First-principles data

formula; system; theory; remark; result
Al(N(CH3)2)(CH3O)* -> Al(CH3O)* + N(CH3)2* on D023-ZrAl3(110), Al terminated; -; harmonic transition-state theory on RPBE//rev-vdW-DF2; -; "log10(k_f/s⁻¹) at 200 °C 4.8; log10(k_f/s⁻¹) at 300 °C 6.3; log10(k_f/s⁻¹) at 400 °C 7.4; log10 k_b (s⁻¹ per site, unit coverages) at 300 °C 7.0"
reaction SiH4* + Cl* → SiH3* + HCl* on Ni-terminated δ-Ni2Si(100) (axes b < a < c) precovered with 5.7 Cl per nm²; 1.05 nm² cell; harmonic transition-state theory on rev-vdW-DF2; "this method missed its lab check on clean surfaces' barriers; the barrier may be too high, as the path starts above the reactants' lowest state"; "base-10 logarithm of the per-site forward rate constant in s⁻¹ at 200 °C and unit coverages -2.4; base-10 logarithm of the per-site forward rate constant in s⁻¹ at 300 °C and unit coverages 0.4; base-10 logarithm of the per-site forward rate constant in s⁻¹ at 400 °C and unit coverages 2.4"
reaction Ni(dmap)2* + H* → Ni(dmap)* + Hdmap* on Al-terminated Ni2Al3(10-11); Hdmap: 1-dimethylamino-2-propanol, dmap: 1-dimethylamino-2-propoxide; harmonic transition-state theory on rev-vdW-DF2; "this method missed its lab check on barriers; the barrier may be far too high, as the path may not begin at the reactant's lowest pose; an earlier saddle may be higher"; "base-10 logarithm of the per-site forward rate constant in s⁻¹ at 200 °C and unit coverages -5.8; base-10 logarithm of the per-site forward rate constant in s⁻¹ at 300 °C and unit coverages -2.4; base-10 logarithm of the per-site forward rate constant in s⁻¹ at 400 °C and unit coverages 0.0; log10 k_b (s⁻¹ per site, unit coverages) at 300 °C 4.7"
reaction Ru(Me-amd)2(CO)2* → Ru(Me-amd)(CO)2* + Me-amd* on Al-terminated RuAl(100) precovered with 4.3 C2H5 per nm²; 1.61 nm² cell, Me-amd: N,N'-dimethylacetamidinate; harmonic transition-state theory on r2SCAN+rVV10//rev-vdW-DF2; "the same calculation in rev-vdW-DF2 missed its lab check on clean surfaces' barriers; the barrier may be too high, as the path starts above the reactants' lowest state; only an estimate, as no saddle converged; may be too fast, as any rise to the separated fragments isn't counted"; "log10(k_f/s⁻¹) at 200 °C -9.7; log10(k_f/s⁻¹) at 300 °C -6.4; log10(k_f/s⁻¹) at 400 °C -4.2; log10 of the reactive sticking coefficient at 300 °C, neglecting site blocking by the layer -17.1"
the reaction MoO(CH2CHCH2)* → MoO* + CH2CHCH2* on Mo(111); -; harmonic transition-state theory on RPBE//rev-vdW-DF2; DFT didn't follow the whole path; "log10(k_f/s⁻¹) at 200 °C 8.8; log10(k_f/s⁻¹) at 300 °C 9.7; log10(k_f/s⁻¹) at 400 °C 10.4; log10 k_b (s⁻¹ per site, unit coverages) at 300 °C 8.7"
reaction RhCl(PF3)2* + Al* → Rh(PF3)2* + AlCl* on the Rh(100) surface; -; harmonic transition-state theory on r2SCAN+rVV10//rev-vdW-DF2; "the same calculation in rev-vdW-DF2 missed its lab check on barriers; a bond is so stretched that an adsorbate may be little more than its pieces; the barrier may be far too high, as the path may not begin at the reactant's lowest pose"; "base-10 logarithm of the per-site forward rate constant in s⁻¹ at 200 °C and unit coverages 5.6; base-10 logarithm of the per-site forward rate constant in s⁻¹ at 300 °C and unit coverages 6.8; base-10 logarithm of the per-site forward rate constant in s⁻¹ at 400 °C and unit coverages 7.6"
reaction CoCp(CO)2* → Co(CO)2* + (Cp)* on Si-terminated CoSi2(111) precovered with 8.1 Cl per nm²; 1.49 nm² cell; harmonic transition-state theory on r2SCAN+rVV10//rev-vdW-DF2; "the same calculation in rev-vdW-DF2 missed its lab check on clean surfaces' barriers; the surface itself rearranges; a lower path may have been missed; only an estimate, as no saddle converged; may be too fast, as any rise to the separated fragments isn't counted; DFT didn't follow the whole path"; "log10(k_f/s⁻¹) at 200 °C -8.3; log10(k_f/s⁻¹) at 300 °C -4.5; log10(k_f/s⁻¹) at 400 °C -1.8; log10 of the reactive sticking coefficient at 300 °C, neglecting site blocking by the layer -16.9"
the reaction Mo((CH3)3CN)2(N(CH3)2)2* → Mo((CH3)3CN)2(N(CH3)2)* + N(CH3)2* on Si-terminated tetragonal MoSi2(112) precovered with 4.8 Cl per nm²; 1.65 nm² cell; harmonic transition-state theory on RPBE//rev-vdW-DF2; "the surface itself rearranges; the layer rearranges into a higher form than its reference, and a lower one may exist; may be too fast, as any rise to the separated fragments isn't counted; the reactant is unbound in this method, so this means little"; "log10(k_f/s⁻¹) at 200 °C -4.2; log10(k_f/s⁻¹) at 300 °C -1.3; log10(k_f/s⁻¹) at 400 °C 0.8"
reaction Al(CH3)2(Cp)* → Al(CH3)2* + (Cp)* on Al-terminated NiAl(100); -; harmonic transition-state theory on rev-vdW-DF2; "this method missed its lab check on barriers; an adsorbate's ring lies on the surface, and has nearly left its metal; no saddle was found on the path"; "log10(k_f/s⁻¹) at 200 °C 12.4; log10(k_f/s⁻¹) at 300 °C 12.9; log10(k_f/s⁻¹) at 400 °C 13.1"
the reaction HfNF3* + H* → HfNF2* + HF* on Hf/N-terminated HfN(100); -; harmonic transition-state theory on rev-vdW-DF2; "this method missed its lab check on barriers; a much lower path may exist; the saddle is mainly another motion than the bond's breaking; a reactant or product has no intact minimum"; "base-10 logarithm of the per-site forward rate constant in s⁻¹ at 200 °C and unit coverages -22.1; base-10 logarithm of the per-site forward rate constant in s⁻¹ at 300 °C and unit coverages -15.7; base-10 logarithm of the per-site forward rate constant in s⁻¹ at 400 °C and unit coverages -11.2"
the reaction MoF5* → MoF4* + F* on Si-terminated Mo3Si(110) precovered with 5.9 CH3 per nm²; 1.35 nm² cell; harmonic transition-state theory on optB88-vdW//rev-vdW-DF2; "the same calculation in rev-vdW-DF2 missed its lab check on clean surfaces' barriers; the layer rearranges into a higher form than its reference, and a lower one may exist; the surface itself rearranges; may be too fast, as any rise to the separated fragments isn't counted; further bonds break past the saddle"; "log10(k_f/s⁻¹) at 200 °C 9.3; log10(k_f/s⁻¹) at 300 °C 10.0; log10(k_f/s⁻¹) at 400 °C 10.4"
the reaction CCHCHCHCC* → CCCHCHCC* + H* on Si/Ti-terminated C54-TiSi2(131) (axes a < b < c); -; harmonic transition-state theory on optB88-vdW//rev-vdW-DF2; "the same calculation in rev-vdW-DF2 missed its lab check on barriers; the surface itself rearranges; a much lower path may exist"; "log10(k_f/s⁻¹) at 200 °C -1.1; log10(k_f/s⁻¹) at 300 °C 1.4; log10(k_f/s⁻¹) at 400 °C 3.2; log10 k_b (s⁻¹ per site, unit coverages) at 300 °C 3.4"